Formula & Symmetry & Functional & Result \\
\hline
LaCu2GaAl & P4/nmm & r2SCAN & electrons per atom (filled shells, La 5d) 2.3; band centre from the Fermi level (filled shells, La 5d) -2.17 eV; electrons per atom (filled shells, La 4f) 0.1; band centre from the Fermi level (filled shells, La 4f) -1.70 eV; electrons per atom (filled shells, Cu 3d) 9.7; band centre from the Fermi level (filled shells, Cu 3d) -3.27 eV \\
hexagonal Ir₆LaGe₃Si & P6̄m2, no. 187 & r2SCAN & field gradient Vzz (La) -6.64 ×10²¹ V/m²; field gradient's asymmetry (La) 0.00; quadrupole coupling size (La) 33.1 MHz; highest NQR line (La) 7.09 MHz; field gradient Vzz (Ge) 6.68 ×10²¹ V/m²; field gradient's asymmetry (Ge) 0.62 \\
monoclinic Ir₂UGd & P2₁/m, no. 11 & r2SCAN & site moments (Gd) 7.09 μB; site moments (U) 1.64 μB \\
ThH2I2 & R-3m & r2SCAN+rVV10 & mean Bader basin volume (Th) 20.0 Å³; mean Bader basin volume (H) 6.5 Å³; mean Bader basin volume (I) 42.3 Å³ \\
FeRhGa2 & P4/mmm & r2SCAN & permittivity at 633 nm (ε1) 1.7; permittivity at 633 nm (ε2) 22 \\
monoclinic C₁₆H₁₂N₂O₅Pb & C2/c, no. 15 & r2SCAN+rVV10 shifted to the HSE06 gap & refractive index at 589 nm (at 7° from a) 1.62; refractive index at 589 nm (along b) 1.89; refractive index at 589 nm (nearly perpendicular to the ab plane) 2.08 \\
Ca2LaZn4Si4 & Immm & r2SCAN & elastic constant (C44) 43.9 GPa; elastic constant (C55) 59.4 GPa; elastic constant (C66) 48.3 GPa \\
Mg6RhGa2 & P-62m & r2SCAN & plasma frequency 4.76 eV; rms Fermi velocity 7.78 ×10⁵ m/s; resistivity times mean free path 18.1 ×10⁻¹⁶ Ω m²; lowest plasma frequency 4.49 eV; highest plasma frequency 5.26 eV; resistivity times mean free path along best axis 15.5 ×10⁻¹⁶ Ω m² \\
monoclinic Na₃MnSiO₇B & P2₁/m, no. 11 & r2SCAN+U & largest spin moment within a sphere 2.67 μB \\
tetragonal Ga₂Sc₂Y & P4/mbm, no. 127 & r2SCAN & mean spins with what they induce (Y) 0.14 μB \\
triclinic Mo₁₆YO₄₄ & P1, no. 1 & r2SCAN+U & gap slope with pressure 21.7 meV/GPa; calculated gap slope with log volume -0.73 eV; calculated least direct gap slope with log volume -0.55 eV; log moment slope with log volume 0.13; hydrostatic bulk modulus 33.8 GPa \\
orthorhombic Au₃PdBa₄ & Pmm2, no. 25 & r2SCAN & width of hyperbolic range 0.00 eV; mean interband ε2 from 800 to 2500 nm 15 \\
monoclinic FeSrO₂Br & C2/m, no. 12 & r2SCAN+U shifted to the HSE06 gap & refractive index at long wavelengths 1.90; electronic permittivity 3.60; refractive index at 589 nm 1.95; birefringence at long wavelengths 0.110; birefringence at 589 nm 0.133; Abbe number 21 \\
monoclinic VInF₃ & C2/m, no. 12 & r2SCAN+U+rVV10 & electron effective mass 0.84 m_e \\
Tl3Mn2CrF9 & C2/m & HSE06 & calculated band gap 2.53 eV \\
tetragonal Rh₄FeZrMg₂ & P4/mmm, no. 123 & r2SCAN & volume 15.0 Å³/atom \\
monoclinic ZnCeB₅O₁₀ & P2₁/c, no. 14 & r2SCAN+U & nearest neighbours (B–O) 1.34 Å; nearest neighbours (Zn–O) 2.05 Å; nearest neighbours (Ce–O) 2.34 Å \\
VPtSi & P63/mmc & HSE06 & calculated band gap 0.00 eV \\
TaV2Sn & P4/mmm & r2SCAN + spin-orbit coupling & orbital moments (spins along c, V) -0.066 μB; orbital moments (spins along a, V) -0.055 μB \\
hexagonal Al₃MgCa₃Ge₂ & P6̄2m, no. 189 & r2SCAN & absorption of a small sphere in water (400 to 700 nm) 14 μm²/μm³; absorption of a small sphere in water (700 to 1350 nm) 4.2 μm²/μm³ \\
monoclinic Pd₈Si₂Bi & C2/m, no. 12 & r2SCAN & states at the Fermi level 0.38 per eV per atom \\
Au6InAl3 & P21/m & r2SCAN & calculated band gap 0.00 eV \\
monoclinic AsSeCl & P2₁/c, no. 14 & r2SCAN+rVV10 & nearest neighbours (As–Cl) 2.32 Å; nearest neighbours (As–Se) 2.42 Å \\
tetragonal ZnRh₄ & I4/m, no. 87 & r2SCAN & unscreened plasma energy of free electrons 3.39 eV; least unscreened plasma energy over polarisations 3.32 eV; lowest plasmon 22.61 eV; plasmonic quality −ε1/ε2 at 633 nm 0.70; sunlight absorbed by an opaque piece 24 %; daylight through a 10 nm film 11 % \\